- [Fe(CN)5(H2O)]³⁻ in aqueous solution, octahedral, singlet, ligand bound by 5 C; ligand, in any protonation state: cyanide: B3LYP-D4/C-PCM with no outer waters (remark: a species may have a lower form) length of the shortest bond between Fe and the ligand's C 1.900 Å, longest bond length from Fe to the ligand's C 1.952 Å, length of the Fe–O(aqua) bond 2.175 Å
- [Fe(CN)5(H2O)]²⁻ in aqueous solution, octahedral, doublet, ligand bound by 5 C; ligand, in any protonation state: cyanide: B3LYP-D4/C-PCM with no outer waters length of the shortest bond between Fe and the ligand's C 1.917 Å, longest bond length from Fe to the ligand's C 1.965 Å, length of the Fe–O(aqua) bond 2.038 Å